First-principles data

CoCu5Pd3 in Imm2 (at 20 GPa) was studied in CHGNet 0.3.0 (machine-learned potential), where its atomic volume equals 11.8 A^3/atom.